Computed values

At the HSE06 hybrid DFT level, CuMg2InSe4 in I-42m shows a theoretical VBM–CBM gap of 1.9 eV.

At the r²SCAN+rVV10 level, cesium telluride in Fm-3m, No. 225 shows a net magnetic moment μ of 0.0 μB/atom.